Computed values

## InGaAs2 (P3m1), (11-20) surface, 8.3 Å film
PBEsol results
mean nearest-neighbour distance: 2.481 Å
film thickness t from the outermost nuclear positions: 6.969 Å
shortest interatomic distance d_min: 2.411 Å